DFT results

1. cubic boron monoarsenide (F-43m, #216), point defect Fe_i, charge +1, 3 unpaired electrons: hybrid DFT (HSE06) (remark: its small supercell probably lowers the symmetry; rough, as its electronic state depends on the k-points) shortest Fe–As interatomic distance 2.43 Å, bond-stretching force constant k between Fe and its nearest As neighbor 5.2 eV/Å², Fe–As distance (2nd to 3rd nearest As atoms) 2.48 Å, Fe–As stretching force constant for the 2nd to 3rd nearest As atoms 5.7 eV/Å², Fe–As distance (4th to 5th nearest As atoms) 2.49 Å, radial spring constant between iron and the 4th to 5th closest arsenic atoms 4.5 eV/Å²